Computed values

| compound | case | method | remark | position of the +1/0 defect level above the bixbyite In2O3 valence band maximum [eV] | position of the +1/-1 defect level above the bixbyite In2O3 valence band maximum [eV] |
|---|---|---|---|---|---|
| interstitial hydrogen near the interface between amorphous Al2O3 and bixbyite In2O3(001) | depth 7.3 Å in bixbyite In2O3 (from interface 1), 1 O neighbours at q = +1, 2 In neighbours at q = -1 | r2SCAN | one site in one model; one charge is only metastable; its depth differs with its charge; the same calculation in HSE06 missed its lab check | 4.41 | 3.01 |